DFT results

When C14H12O8S4 [P-1, triclinic] (+1% strain along the [001] axis, no transverse cell relaxation) is calculated with r2SCAN+D3(BJ), the hole mass (harmonic mean over directions) is 2.207 m_e.
We ran HSE12s on MnIrCoGe [F-43m, cubic] and found that its volume is 13.6 Å³ per atom.
When Sn3Pb3S2Te4 [Pm, monoclinic] (uniaxial strain ε = +1% along [100]) is calculated with N12, the volume is 30.9 Å³ per atom.
When Ba2C3 [Pnnm, orthorhombic] is calculated with DFT-PBEsol, the calculated smallest direct gap is 1.032 eV.